PBEsol ΔSCF on HSE06 geometries predicts that a Si atom (bonded to 1 O at 1.61 Å and 3 Si at 2.32 to 2.33 Å; bonded to the added O; 5.6 Å into the Si from the Si/SiO2 interface at the channel's upper face) at interstitial O (charge 0; 6.5 Å into the Si from the Si/SiO2 interface at the channel's upper face) in a stack of HfO2/SiO2 bilayer on (001) silicon (remark: atoms' shifts narrowly missed their lab check; one small model of the interface; the frozen core made Si's shifts 12% too large in test molecules) has a core-level Si 2p binding-energy shift (relative to the same atom without the defect) of 0.49 eV, an initial-state part of the Si 2p shift (relative to the same atom without the defect) of 0.20 eV and a final-state (screening) part of the Si 2p shift (relative to the same atom without the defect) of 0.29 eV.